monoclinic PtTa₂S₆ (C2/m, No. 12), two-dimensional crystal, 1-layer-thick film | r²SCAN | DOS near EF (about ±0.2 eV) 0.112 states/eV per atom
InBi (P4/nmm), (100) surface, 7.3 Å film | GGA-PBEsol (remark: doubtful) | DOS near EF (about ±0.2 eV) 0.534 states/eV per atom
monoclinic SrPt₂SnAs(010) surface (P2₁/m, No. 11), 8.9 Å thick layer | LDA | DOS near EF (about ±0.2 eV) 0.519 states/eV per atom
hexagonal Nb₂CrFe₃(101̄0) surface (P6₃/mmc, No. 194), 8.3 Å thick layer | GGA-PBEsol | DOS near EF (about ±0.2 eV) 1.522 states/eV per atom | spin polarisation near the Fermi level -14.69 % | max. atomic spin moment ms 1.876 μB
tetragonal HfTaGe(001) surface (I4/mmm, No. 139), 14.6 Å thick layer | r2SCAN+D3(BJ)-ATM | DOS near EF (about ±0.2 eV) 0.475 states/eV per atom
cubic AgCuSn(110) surface (F4̄3m, No. 216), 6.4 Å thick layer | HSE06 (remark: doubtful) | DOS near EF (about ±0.2 eV) 0.380 states/eV per atom
orthorhombic AgCu₉(110) surface (Pmmm, No. 47), 6.3 Å thick layer | r²SCAN (remark: doubtful) | DOS near EF (about ±0.2 eV) 0.280 states/eV per atom
tetragonal Y₅PtZn₄ (P4/mmm, No. 123) | GGA-PBEsol | DOS near EF (about ±0.2 eV) 0.857 states/eV per atom | shear modulus (VRH average) 37.22 GPa | modulus of elasticity (Hill average) 95.73 GPa | elastic stiffness coefficient c11 114.9 GPa | elastic stiffness coefficient c12 59.81 GPa | elastic stiffness coefficient c13 55.67 GPa
HfZr₂Ag, (110)-oriented film, ca. 9 Å thick, outermost zirconium exchanged for niobium | HISS | DOS near EF (about ±0.2 eV) 0.901 states/eV per atom
Ta₃Mo, (100)-oriented film, t_film ≈ 9 Å, surface ∥ parent {110}_cubic, outermost Mo → Cr | HSE06 | DOS near EF (about ±0.2 eV) 0.670 states/eV per atom
tetragonal Sn₃AsTe₂(110) surface (I4/mmm, No. 139), 6.1 Å thick layer | LDA (remark: doubtful) | DOS near EF (about ±0.2 eV) 0.439 states/eV per atom
orthorhombic HfZrVN₃(010) surface (Imm2, No. 44), 8.9 Å thick layer | GGA-PBEsol | DOS near EF (about ±0.2 eV) 0.556 states/eV per atom | max. atomic spin moment ms 0.360 μB
tetragonal LaCo₂P₂(100) surface (P4/nmm, No. 129), 6.0 Å thick layer | GGA-PBEsol | DOS near EF (about ±0.2 eV) 0.775 states/eV per atom | max. atomic spin moment ms 0.000 μB
tetragonal Zr₂N(001) surface (I4₁/amd, No. 141), 9.5 Å thick layer | MS1 | DOS near EF (about ±0.2 eV) 0.465 states/eV per atom
tetragonal Fe₂Pt₃Ni (P4/mmm, No. 123) | vdW-DF-C09 | DOS near EF (about ±0.2 eV) 1.073 states/eV per atom | spin polarisation near the Fermi level -39.66 % | max. atomic spin moment ms 2.946 μB
SrMgAg, (100)-oriented film, approximately 9 Å thick, indexed in the ordered unit cell, with Hg on the outermost Ag sites | GGA-PBEsol (remark: doubtful) | DOS near EF (about ±0.2 eV) 0.816 states/eV per atom
tetragonal Nb₅VW₄(101) surface (P4/mmm, No. 123), 9.4 Å thick layer | vdW-DF3-opt1 | DOS near EF (about ±0.2 eV) 1.005 states/eV per atom
LiZrSe2, (11-20) film, about 11 Å thick, with Te for the outermost Se | GGA-PBEsol | DOS near EF (about ±0.2 eV) 0.325 states/eV per atom
hexagonal LaAuSn(112̄0) surface (P6₃mc, No. 186), 9.5 Å thick layer | HSE06 | DOS near EF (about ±0.2 eV) 0.224 states/eV per atom
MgRuGa, (100)-oriented film, with a thickness of about 10 Å, orientation given in the ordered crystal's own axes | r²SCAN | DOS near EF (about ±0.2 eV) 0.514 states/eV per atom
tetragonal Y₅PtAu₄ (P4/mmm, No. 123) | r2SCAN+SOC | DOS near EF (about ±0.2 eV) 0.511 states/eV per atom
rhombohedral CaCoNi₂Ga₄(112̄0) surface (R3̄m, No. 166), 8.0 Å thick layer | HSE12s | DOS near EF (about ±0.2 eV) 0.378 states/eV per atom
monoclinic Ca₃Mg₂Al₇(100) surface (C2/m, No. 12), 13.8 Å thick layer | r²SCAN | DOS near EF (about ±0.2 eV) 0.398 states/eV per atom
rhombohedral Pt₂PdSi₄ (R3̄m, No. 166) | r²SCAN | DOS near EF (about ±0.2 eV) 0.303 states/eV per atom
CrNi5 (P4/mmm), (110) surface, 8.6 Å film | r2SCAN+rVV10 | DOS near EF (about ±0.2 eV) 1.214 states/eV per atom | spin polarisation near the Fermi level -33.16 % | max. atomic spin moment ms 3.606 μB
tetragonal FePt₄Zn(110) surface (P4/mmm, No. 123), 7.7 Å thick layer | r²SCAN | DOS near EF (about ±0.2 eV) 0.610 states/eV per atom | spin polarisation near the Fermi level -17.29 % | max. atomic spin moment ms 3.438 μB
tetragonal Mo₅Pt₄ (I4/mmm, No. 139) | HSE06 | DOS near EF (about ±0.2 eV) 0.606 states/eV per atom
orthorhombic V₂Pt₃Pd(010) surface (Cmmm, No. 65), 11.4 Å thick layer | HSE06 | DOS near EF (about ±0.2 eV) 0.471 states/eV per atom | spin polarisation near the Fermi level 42.42 % | max. atomic spin moment ms 2.284 μB
tetragonal CaPdCuGa₂(100) surface (I4̄m2, No. 119), 6.4 Å thick layer | r2SCAN+SOC (remark: doubtful) | DOS near EF (about ±0.2 eV) 0.472 states/eV per atom
orthorhombic CaYZn₄ (Immm, No. 71) | r²SCAN | DOS near EF (about ±0.2 eV) 0.525 states/eV per atom
hexagonal BaMg₃ (P6₃/mmc, No. 194) | optPBE-vdW | DOS near EF (about ±0.2 eV) 0.975 states/eV per atom
tetragonal Fe₃RhCo₂ (P4/mmm, No. 123) | HSE06 | DOS near EF (about ±0.2 eV) 0.198 states/eV per atom | spin polarisation near the Fermi level 5.49 % | max. atomic spin moment ms 3.490 μB